DFT results

Ti₃Hf₂C₂N₃ [I4/mmm], biaxially strained by +1.6% in the (001) plane by PBE -> strain along the (001) plane normal -0.631 %
CeRu₂Si₂ [I4/mmm], biaxially strained by -1.5% in the (001) plane by PBEsol -> strain along the (001) plane normal 1.362 %
CsAgF₃ [I4/mcm], biaxially strained by +1.6% in the (001) plane by r2SCAN -> strain along the (001) plane normal -1.200 %
Sr₂HfTiO₆ [Amm2], biaxially strained by +1.5% in the (001) plane by r2SCAN -> strain along the (001) plane normal -1.061 %
Ta₂WMo₂ [I4mm], biaxially strained by +0.75% in the (001) plane by PBEsol -> strain along the (001) plane normal -0.546 %
rutile titanium dioxide, biaxially strained by -2% in the (001) plane by PBEsol -> strain along the (001) plane normal 1.430 %
stannite-type CZTSe, biaxially strained by -1.2% in the (001) plane by r2SCAN -> strain along the (001) plane normal 1.480 %
SnCO4 [I-4], -2.4% biaxial strain in the (001) plane by PBE -> strain along the (001) plane normal 3.632 %
HfZrGe₂O₈ [P422], biaxially strained by -2.4% in the (001) plane by PBEsol -> strain along the (001) plane normal 1.506 %
MoGeSi [I4mm], biaxially strained by +1.5% in the (001) plane by PBEsol -> strain along the (001) plane normal -0.595 %
LiMg₁₄BiO₁₆ [P4/mmm], biaxially strained by -1% in the (001) plane by PBEsol -> strain along the (001) plane normal 0.665 %
SnSi₃ [P4̄m2], biaxially strained by -1.5% in the (001) plane by PBE -> strain along the (001) plane normal 1.172 %
MnFeCo₃Ni₃ [P4̄m2], biaxially strained by +2.4% in the (001) plane by PBEsol -> strain along the (001) plane normal -2.851 %
CsRbCl₂ [P4/mmm], biaxially strained by +2% in the (001) plane by PBE -> strain along the (001) plane normal -0.535 %
CuAu-ordered InGaSb₂, biaxially strained by -0.5% in the (001) plane by LDA -> strain along the (001) plane normal 0.520 %
OsAl2 [I4/mmm], -1.6% biaxial strain in the (001) plane by PBE -> strain along the (001) plane normal 1.198 %
SrPtZn [Ima2], -1.6% biaxial strain in the (001) plane by PBE -> strain along the (001) plane normal 1.460 %
MgNiH₂ [P4/mmm], biaxially strained by +3% in the (001) plane by PBEsol (remark: doubtful) -> strain along the (001) plane normal -2.424 %
ETO [I4/mcm], biaxially strained by -1.2% in the (001) plane by LDA -> strain along the (001) plane normal 0.897 %
CoNiSi4 [P4/mmm], -3% biaxial strain in the (001) plane by PBEsol -> strain along the (001) plane normal 3.924 %
Mg₂SnSiN₄ [I4̄], biaxially strained by +3% in the (001) plane by PBEsol -> strain along the (001) plane normal -4.490 %
HfGeSi2O8 [I-4m2], -2% biaxial strain in the (001) plane by PBEsol -> strain along the (001) plane normal 1.579 %
WSe3 [P4/mbm], -0.75% biaxial strain in the (001) plane by PBE+D3(BJ) -> strain along the (001) plane normal 0.313 %
CuAl2-type Zr₂Rh, biaxially strained by -0.75% in the (001) plane by r2SCAN -> strain along the (001) plane normal 0.843 %